Calculated properties

| Crystal | Symmetry | Case | Theory | Result |
|---|---|---|---|---|
| BaPdGe3 | I4mm | -2% uniaxial strain along [110] | r2SCAN+D3(BJ)-ATM | volume 21 Å³ per atom |
| SrZn2AlGe | I4mm | - | PET-OMAD-S (machine-learned potential) | lowest optical phonon frequency at Γ (imaginary shown as negative) 65.56 cm^-1 |
| trigonal Pt₂ZrS₄Te₂ | P3m1, No. 156 | - | rVV10 | volume 23 Å³ per atom |
| tetragonal Rb₂HgSiSe₄ | I4̄2m, No. 121 | - | hybrid DFT (HSE06) | calculated direct gap Eg,dir 2.876 eV |